Formula, Symmetry, Method, Shear modulus G [GPa], Modulus of elasticity [GPa]
NaSr2Si3O8(OH), "P-1, No. 2", DFT-r2SCAN, 40, 102
Ag2MgSiSe4, "Pc, No. 7", r²SCAN+rVV10, 14, 37
PbCuPdSe3, "P2_12_12_1, No. 19", DFT-r2SCAN, 10, 29
RhH2, "Fm-3m, No. 225", DFT-r2SCAN, 38, 107
TiNi3Al2, "P-3m1, No. 164", r²SCAN+rVV10, 80, 210
ZrPtAl, "P-62m, No. 189", r²SCAN+rVV10, 56, 152
Y2SnSe, I41/amd, r²SCAN+rVV10, 42, 104
Pb2WO5, "C2/m, No. 12", r²SCAN+U, 16, 42